r²SCAN+rVV10 predicts that the etch step (*O)Si(CH3)3 + HF(g) + H2O(g) → *OH + H2O(g) + SiF(CH3)3(g) (HF breaking the last Si-O back bond, with H2O as the proton's relay) on TMS-capped α-cristobalite SiO2(101) (2.4 OTMS/nm², 2.4 OH/nm²) (1.63 nm² cell) has an equilibrium length of the newly formed O-H bond in the optimized product structure of 0.96 angstrom.